## InAl2Sb3 (P3m1)
DFT-PBE results
volume: 32 Å³/atom

## ZrO2 (P42/nmc), neutral Zr vacancy, under -1.2% of biaxial strain in the (001) plane, 24-atom cell
DFT-PBEsol results
net spin moment of the cell: 4 μB
largest spin moment on one atom: 0.551 μB

## GeSi5N8 (Pm), neutral Ge-on-Si antisite (site 2 of 5), 28-atom cell, from the pure elements
PET-OMat-S (machine-learned potential) results
formation energy: 2.5 eV

## Ge2SiH, two-dimensional crystal, with Br for the outermost H
WC results
ionization potential: 5.4 eV

## rhombohedral MnO (No. 166), Cl_O, 1 in 14
PW91 results
remark: doubtful: it includes the strain energy of another functional's geometry
substitution energy: 3.4 eV

## BP, (110) thin film, about 10 Å thick, with As for the outermost P
HSE06@PBE results
electron affinity: 4.3 eV

## 1T-HfSe2 (No. 164), two-dimensional crystal, 2 layers
rev-vdW-DF2 results
ionization potential: 5.6 eV

## TiNbSi4 (F222)
DFT-PBEsol results
lattice constant a: 4.787 Å
lattice constant b: 8.260 Å
lattice constant c: 8.579 Å
density: 4.957 g/cm³
mean distance to the nearest neighbour: 2.536 Å
mean distance from Nb to its 10 nearest neighbours: 2.685 Å

## Sn5Si (P-3m1), neutral Si-on-Sn antisite (site 2 of 5), 36-atom cell
DFT-PBEsol results
mean outward shift of the defect site's first shell of neighbours: -0.172 Å
largest shift of a host atom: 0.201 Å

## (11-20) trigonal ZnCdMgO3 surface (No. 156), 9.4 Å film
DFT (LDA) results
ionization potential: 5.5 eV

## rhombohedral ordered InAl0.5Ga0.5O3 (No. 146)
PBEsol+D3(BJ) results
electron effective mass: 0.23 m_e

## trigonal HfSSe (No. 164), two-dimensional crystal, 4 layers
DFT (LDA) results
ionization potential: 5.9 eV

## Fe3Co3Ni2Pd (P31m)
DFT-PBEsol results
volume: 11 Å³/atom

## (010) monoclinic BiSbSeTe2 surface (No. 8), 4.2 Å film
WC results
remark: doubtful: it includes the strain energy of another functional's geometry
surface energy: 0.3 J/m2

## tetragonal In3As2Sb (No. 119), Te_Sb, 1 in 5
DFT-PBE results
remark: doubtful
substitution energy: -0.4 eV

## C49 HfSi2 (No. 63)
LAK results
density of states within about 0.4 eV of the Fermi level: 0.220 states/eV per atom